Computed values

Task: estimate the GLLB-SC result for HgCd$_{3}$S$_{3}$Se (space group P3m1).
Answer: hole eff. mass (directional harmonic avg.) 0.305 m₀

Task: estimate the TASK result for HgAgFrS$_{2}$ (space group I-4m2).
Answer: hole eff. mass (directional harmonic avg.) 0.856 m₀

Task: estimate the r²SCAN result for LiNaKAs (space group R3m) (remark: doubtful).
Answer: hole eff. mass (directional harmonic avg.) 0.668 m₀

Q: What does mBJ give for AuTlI$_{2}$ (space group C2/m)?
A: The hole eff. mass (directional harmonic avg.) is 0.659 m₀.

Task: estimate the PBEsol result for OsNaF$_{6}$ (space group R-3).
Answer: hole eff. mass (directional harmonic avg.) 5.515 m₀ and largest on-site spin moment 1.585 μ_B

Task: estimate the r²SCAN result for Sc$_{2}$CaSrP$_{2}$O$_{2}$ (space group Pm).
Answer: hole eff. mass (directional harmonic avg.) 0.666 m₀ and ω$_{max}$(Γ) of the simulation cell 589.2 cm^-1

Task: estimate the LDA result for Sc$_{2}$MgSe$_{2}$Te$_{2}$ (space group P1) (remark: doubtful).
Answer: hole eff. mass (directional harmonic avg.) 2.510 m₀

Task: estimate the LDA result for PtZrO$_{4}$ (space group I4$_{1}$md).
Answer: hole eff. mass (directional harmonic avg.) 1.503 m₀

Q: What does rVV10 give for Ga$_{2}$InAg$_{3}$S$_{6}$ (space group C2/m) (remark: doubtful)?
A: The hole eff. mass (directional harmonic avg.) is 0.615 m₀.

Task: estimate the LDA result for Li$_{2}$CsTeCl (space group I4mm).
Answer: hole eff. mass (directional harmonic avg.) 0.935 m₀

Task: estimate the r²SCAN result for LiKO (space group F-43m) (remark: doubtful).
Answer: hole eff. mass (directional harmonic avg.) 4.218 m₀

Q: What does vdW-DF2 give for Al$_{2}$La$_{2}$TeSe$_{3}$ (space group Pm)?
A: The hole eff. mass (directional harmonic avg.) is 0.443 m₀.

Q: What does MS1 give for Cd$_{3}$PbS$_{4}$ (space group I-42m)?
A: The hole eff. mass (directional harmonic avg.) is 1.099 m₀.

Q: What does rVV10 give for Bi2S2Te (space group C2/m) (remark: doubtful: it relaxed to a cell whose proportions differ from the given one's by over 8%)?
A: The hole eff. mass (directional harmonic avg.) is 0.587 m₀, the G$_{H}$ is 20.53 GPa, the polycrystalline Young's modulus (Hill) is 52.05 GPa, the C$_{11}$ is 79.04 GPa and the C$_{12}$ is 27.47 GPa.

Q: What does r2SCAN+rVV10 give for AlCaSiN$_{3}$ (space group P2$_{1}$)?
A: The hole eff. mass (directional harmonic avg.) is 1.695 m₀.

Task: estimate the r²SCAN result for CdSr$_{2}$Se$_{2}$F$_{2}$ (space group P-4m2) (remark: doubtful).
Answer: hole eff. mass (directional harmonic avg.) 0.782 m₀